Calculated properties

According to MACE-MPA-0 (machine-learned potential), Zr4CdAg in P4/mmm has an elastic constant C44 of 50.41 GPa, a Poisson's ratio (Hill average) of 0.337, a longitudinal speed of sound in a polycrystal of 4.141 km/s, a transverse speed of sound in a polycrystal of 2.052 km/s and an elastic Debye temperature of 244.6 K.

According to r²SCAN, InAlBP3 in Cm (in the InAlBAs3 lattice) has a mean distance to the nearest neighbour of 2.233 Å and a mean distance from the P site to its first shell of neighbours of 2.286 Å.

According to r²SCAN, Zr2CuSn in P4/mmm (in the Ti2CuSn lattice) has a mean distance to the nearest neighbour of 2.808 Å and a mean distance from the Zr site to its 12 nearest neighbours of 2.854 Å.

At the r²SCAN level, CsNa2H3 in Immm shows a lattice constant a of 4.202 Å, a lattice constant b of 4.734 Å, a lattice constant c of 11.81 Å, a density of 2.572 g/cm³ and a mean distance to the nearest neighbour of 2.428 Å.